With RPBE//rev-vdW-DF2, we obtain for the reaction Ni(iPr-amd)2* → Ni(iPr-amd)* + iPr-amd* on Al/Ni-terminated NiAl(110) precovered with 21.9 Ni per nm² (1.64 nm² cell, iPr-amd: N,N'-diisopropylacetamidinate) (remark: the barrier may be far too high, as the path may not begin at the reactant's lowest pose; the surface itself rearranges; may include the slab's own magnetism; the program warned about an electronic state) a transition-state energy relative to the gas-phase reactant of -0.68 eV. Calculations on gaseous InCl(NMe2) (name: chloro(dimethylamido)indium) with binary-encounter-Bethe (BEB) theory on Hartree-Fock orbitals with an ωB97M-V threshold (remark: this method missed its lab check) yield a peak electron-impact TICS of 15.0 Å². With LDA, we obtain for polar orthorhombic (Pca21) HfO2 with Y on 12.5% of the cation sites and compensating vacancies on 3.12% of the O sites ((001) film at +2% biaxial strain, one quasi-random Hf28Y4O62 cell, uniform polarization reversal with the polar and spacer layers swapping roles) (remark: the same calculation in r2SCAN+rVV10 missed its lab check; real films switch at far lower fields) a theoretical intrinsic coercivity from the steepest slope of the polarization-reversal path, forward of 19.3 MV/cm and a backward intrinsic coercive field (maximum-slope estimate from the switching path) of 5.2 MV/cm. Calculations on the reactant complex (RC) for AlH(CH3)2 + HN(CH3)2 → Al(N(CH3)2)(CH3)2 + H2 (protolysis, gas phase) (spin multiplicity 1) with ωB97X-D3(BJ) yield a S_rel (298 K, 1 bar, separated reactants as zero) of -173.4 J/(mol K) and a Hirshfeld fragment charge (first reactant) of -0.33 e. Calculations on Li incorporated on the Zn sublattice complexed with Sn incorporated on the In sublattice in IGZO (P2/m) (cation-ordered model, 6-fold O-coordinated In site, mean neighbour distance 2.19 Å, spin moment 1 μB at charge +1 and 0 μB at charge 0, higher-energy local minimum at charge +1) with HISS (remark: the pair isn't bound at some charges; such barriers missed their lab check, and real ones can be far lower) yield a classical electron trapping barrier from configuration-coordinate potential energy curves, defect charge +1 before capture of 0.63 eV. With ωB97M-V/SMD//B3LYP-D4, we obtain for Si–Si bond scission in SiH3-SiH3 (Si cluster model) by aqueous HF2⁻ (microsolvated by 6 additional H2O, c(etchant) = 1 mol/L, direct path without an adduct) (remark: this method missed its lab check) a contribution of the gas-phase electronic energy to Δ‡G at T = 25 °C of 68.6 kJ mol⁻¹, a continuum solvation contribution to ΔG‡ at 25 °C of 3.3 kJ mol⁻¹, a zero-point energy contribution to the Gibbs free energy of activation at 25 °C of -9.1 kJ mol⁻¹, a thermal enthalpy correction to ΔG‡ (excluding ZPE) at 25 °C of 4.3 kJ mol⁻¹ and a contribution of the entropy of activation to ΔG‡ at 25 °C (−TΔS‡) of 36.9 kJ mol⁻¹. With harmonic transition-state theory on optB88-vdW//rev-vdW-DF2, we obtain for CHCCHC* → 2 CHC* on Ir(100) (remark: the same calculation in rev-vdW-DF2 missed its lab check on barriers) a log10 k_fwd (s⁻¹) at 200 °C of -0.8, a log10 k_fwd (s⁻¹) at 300 °C of 1.7, a log10 k_fwd (s⁻¹) at 400 °C of 3.5 and a common logarithm of the rate constant of the back reaction in s⁻¹ per site, at 300 °C and unit coverages of -1.5. With PBEsol ΔSCF on HSE06 geometries, we obtain for a Hf atom (bonded to 6 O at 1.97 to 2.34 Å and 1 H at 2.03 Å; bonded to the added H; 1.2 Å into the amorphous HfO2 from the SiO2/HfO2 interface nearest the channel's lower face) at interstitial H (charge -1; 0.6 Å into the amorphous SiO2 from the SiO2/HfO2 interface nearest the channel's lower face) in a stack of HfO2/SiO2/Si(110) (remark: atoms' shifts narrowly missed their lab check; one small model of the interface; a final state kept from drawing electrons into an empty level; the frozen core made Hf's shifts 21% too large in test molecules) a Hf 4f BE shift (reference: mean peak position inside the amorphous HfO2, defect absent) of -0.52 eV, an initial-state component of the Hf 4f binding-energy shift, referenced to the average peak position inside the pristine a-HfO2 of -0.48 eV and a screening contribution to the Hf 4f binding-energy shift with respect to the average inside the a-HfO2 without the defect of -0.04 eV.